* ScIn2GaO6 (R3), +2.4% biaxial strain in the (0001) plane: GGA-PBE lattice constant a 5.510 Å, lattice constant c 14.11 Å, density 5.913 g/cm³, mean distance to the nearest neighbour 2.077 Å, shortest distance from Ga to its first shell of neighbours 2.013 Å, longest distance from Ga to its first shell of neighbours 2.143 Å
* rutile titanium dioxide: GGA-PBE lattice constant a 4.647 Å, lattice constant c 2.968 Å, density 4.139 g/cm³, mean distance to the nearest neighbour 1.960 Å, shortest distance from Ti to its first shell of neighbours 1.960 Å, longest distance from Ti to its first shell of neighbours 2.004 Å; vs measured: a = 4.58 Å (rutile), density = 4.25 g/cm³ (rutile, synthetic)
* Sn4ZnS5 (I4/mmm), at 3 GPa: r2SCAN+rVV10 lattice constant a 3.978 Å, lattice constant c 28.25 Å, density 5.203 g/cm³, mean distance to the nearest neighbour 2.509 Å, shortest distance from Zn to its first shell of neighbours 2.290 Å, longest distance from Zn to its first shell of neighbours 2.290 Å
* monoclinic CdNiCl4 (C2/m, No. 12), uniaxial [010] strain of -2.4%: rVV10 lattice constant a 11.64 Å, lattice constant b 3.582 Å, lattice constant c 6.535 Å, density 3.885 g/cm³, mean distance to the nearest neighbour 2.477 Å, shortest distance from Cl to its first shell of neighbours 2.440 Å